{"formula": "GeO4Si", "sg": "C222_1", "xc": "SevenNet-l3i5 (machine-learned potential)", "formation energy [eV/atom]": -2.19}
{"formula": "NaCl-type CHf(0 0 1)", "case": "4.7 Å thin film", "experiment": "CHf (Fm-3m): work function 3.3 eV (approximate value)", "xc": "DFT (LDA)", "work function [eV]": 3.48}
{"formula": "AgZr3", "sg": "P4/mmm", "case": "at a (001) biaxial strain of -1%", "xc": "DFT-PBEsol", "density of states within about 0.4 eV of the Fermi level [states/eV per atom]": 1.212}
{"formula": "GaInSe3", "sg": "R3m", "case": "atomically thin sheet, 1L", "xc": "DFT (LDA)", "calculated smallest direct gap [eV]": 0.357}